tetragonal TiTaC2 (P4/mmm); LDA; volume 10.2 Å³ per atom
half-Heusler YNiBi; PBEsol; volume 21.7 Å³ per atom
tetragonal Pd2BC2 (I4/mmm); MACE-MPA-0 (machine-learned potential); volume 10.7 Å³ per atom
tetragonal NiAgCu2 (I4/mmm); EAM (force field); volume 13.3 Å³ per atom